{"formula": "amorphous InGaZnO4 (cooled at 3 K/ps)", "case": "O atom (bonded to 3 In and 1 Ga; 3.35 Å from the defect) at an O vacancy (charge +2; the missing O was bonded to 3 In; nearest metals In at 2.3 Å, In at 2.6 Å, In at 2.7 Å, Ga at 2.8 Å and Ga at 3.1 Å)", "xc": "HSE06 on r²SCAN geometries", "remark": "such values missed their lab check; a learned potential made the glass", "¹⁷O C_Q [MHz]": 4.18}